Simulation summary

Crystal; Space group; Functional; Result
MnGa₂O₄; I4̄; r2SCAN+U shifted to the HSE06 gap; "refractive index at long wavelengths 1.78; electronic permittivity 3.16; refractive index at 589 nm 1.82; birefringence at long wavelengths 0.014; birefringence at 589 nm 0.012; Abbe number 25"
Rb₂GaBS₄; Fddd; r2SCAN+rVV10; "electrons per atom (filled shells, S 3p) 4.7; band centre from the valence band top (filled shells, S 3p) -2.06 eV"
MgTi3Pd12; P4/mmm; r²SCAN; states at the Fermi level 0.43 per eV per atom
TiTaInC; P-6m2; r²SCAN; "interband ε2 (0.5 eV) 35; interband ε2 (0.75 eV) 41; interband ε2 (1 eV) 32; interband ε2 (1.25 eV) 28; interband ε2 (1.5 eV) 25; interband ε2 (2 eV) 16"